Computed values

Task: estimate the transition-state theory on rev-vdW-DF2//r²SCAN+rVV10 (no better than guessing on published processes) result for the initial uptake of bis(cyclopentadienyl)cobalt after the inhibitor bis(dimethylamino)dimethylsilane (100 Pa; a layer with a one-molecule gap in each cell wherever it stays, which leaves SiOCH with none) on clean Cu(111) vs. SiOCH modelled as methylated a-SiO$_2$ with 2.8 Si-CH$_3$/nm² and 1.4 OH/nm² (precursor at 10 Pa) (remark: this method missed its lab check on sticking probabilities; first steps on ideal surfaces, not a film's selectivity; one patch of a glass that a learned potential made; the slab may have a lower form; this approach missed its lab check on selectivity; uptake on Cu(111) may be too high).
Answer: log10 of the uptake selectivity for Cu(111) over SiOCH (ratio of rates) at 150 °C 10.5, log10 of the uptake selectivity for Cu(111) over SiOCH (ratio of rates) at 250 °C 7.4 and log10 of the uptake selectivity for Cu(111) over SiOCH (ratio of rates) at 350 °C 5.4

Task: estimate the LAK on r²SCAN geometries result for a Zn atom (bonded to 4 O; 2.94 Å from the defect) at an O vacancy holding one H (charge +1; as H on metal; the missing O was bonded to 1 In, 1 Ga and 1 Zn; nearest metals Ga at 1.6 Å, Zn at 2.1 Å, In at 2.5 Å, Zn at 3.0 Å and In at 3.6 Å) in reduced-density amorphous InGaZnO$_4$ (ρ = 5.24 g cm⁻³) (remark: such values missed their lab check; a learned potential made the glass).
Answer: nuclear quadrupole coupling constant C_Q of ⁶⁷Zn 27.0 MHz

Task: estimate the r²SCAN+rVV10 result for the reaction MoOCl4 → MoOCl3* + Cl* on amorphous Al$_2$O$_3$ surface bearing 7.2 OH groups per nm² (1.11 nm² cell) (remark: one patch of a glass that a learned potential made; the saddle may be that of another motion; the slab has a lower form).
Answer: d$_{TS}$(Mo–O) of the bond formed in the reaction 2.13 angstrom, d$_{TS}$(Cl–Al) of the bond formed in the reaction 2.22 angstrom, d$_{TS}$(Mo–Cl) of the bond cleaved in the reaction 3.95 angstrom and minimum possible magnitude of the transition state's imaginary frequency 33 cm^-1

Task: estimate the RPBE result for diffusion of interstitial B in α-tungsten (path: the lowest for long-range travel).
Answer: diffusion barrier 1.59 eV